transition-state theory on optB88-vdW//r2SCAN+rVV10 predicts that the reaction Ru(tmm)(CO)3 → Ru(tmm)(CO)2* + CO* (Ru(tmm)(CO)3 = tricarbonyl(trimethylenemethane)ruthenium) at a full inhibitor layer of butanoic acid (bound by nPrCOOH → C4H7O2* + ½ H2; 5.6 per nm²) on TiN(100) (clean surface) (lateral cell area 1.78 nm², under 10 Pa of gas) (remark: not checked against measurements; from a constrained structure, not a true saddle; its electronic state is in doubt; the final products' energy is unknown; with estimated vibrations) has a log10 of the net rate per site in s⁻¹, ignoring competing reactions (150 °C) of -53.1, a log10 of the net rate per site in s⁻¹, ignoring competing reactions (250 °C) of -43.4 and a log10 of the net rate per site in s⁻¹, ignoring competing reactions (350 °C) of -36.8.

transition-state theory on optB88-vdW//r2SCAN+rVV10 gives the reaction [C6H6N]* + ZrCl4 → Cl* + [C6H6N]ZrCl3 at a full inhibitor layer of aniline (bound by aniline + OH* → C6H6N* + H2O; 4.2 per nm²) on amorphous HfO₂ surface bearing 6.7 OH groups per nm² (lateral cell area 1.19 nm², under 10 Pa of gas) (remark: not checked against measurements; one patch of a glass that a learned potential made; with estimated vibrations) a log10 of the net rate per site in s⁻¹, ignoring competing reactions (150 °C) of -8.2, a log10 of the net rate per site in s⁻¹, ignoring competing reactions (250 °C) of -6.8 and a log10 of the net rate per site in s⁻¹, ignoring competing reactions (350 °C) of -5.9.